First-principles data

Compound & System & Functional & Remark & Result \\
\hline
freestanding (111)-oriented ZrO$_2$ thin film 4 cation layers thick, cut from the ferroelectric orthorhombic Pca2_1 phase & polar axis c, with 4 H2O taken up on each face and 1 × (H⁺ taken off on the positive face and H⁺ added on the negative face) per 46 Å² cell & r2SCAN+rVV10 & not checked against measurements & mean metal–OH distance for OH bonded to 2 metal atoms at the negative polar face 2.22 angstrom; avg. Bader partial charge of OH (bound to 2 cations, negative polar surface) -0.71 e; mean Bader charge of H2O bound to no cations (at the polarization's negative face) -0.01 e; average bond length of H$_2$O coordinated to 1 cation on the negatively polarized surface 2.36 angstrom; Bader charge averaged over H$_2$O species bonded to 1 cation at the surface with negative bound charge 0.00 e \\
a free-standing (111) film of 5 cation layers cut from polar orthorhombic (Pca21) Hf0.5Zr0.5O2 & polar axis c, Hf and Zr in alternate planes, at -1.5% biaxial strain, with 1 × (OH⁻ added on the positive face and H⁺ added on the negative face) per 44 Å² cell & r2SCAN+rVV10 & not checked against measurements & mean metal–OH distance for OH bonded to 2 metal atoms at the negative polar face 2.19 angstrom; avg. Bader partial charge of OH (bound to 2 cations, negative polar surface) -0.70 e \\
freestanding (111)-oriented HfO$_2$ thin film 8 cation layers thick, cut from the ferroelectric orthorhombic Pca2_1 phase & polar axis c, with 4 H2O taken up on each face and 1 × (H⁺ taken off on the positive face and H⁺ added on the negative face) per 45 Å² cell & r2SCAN+rVV10 & not checked against measurements & avg. OH–cation bond length (CN 2, positive polar face) 2.17 angstrom; mean net charge from Bader analysis of OH with 2 cation neighbours on the polarisation's positive face -0.69 e; average bond length of H$_2$O coordinated to 1 cation on the positively polarized surface 2.28 angstrom; mean Bader charge of H$_2$O ligands bound to 1 cation on the face at the positive end of the polarization -0.01 e \\